First-principles data

According to r2SCAN, HgF (I4/mmm) has a cohesive energy of 2.01 eV per atom.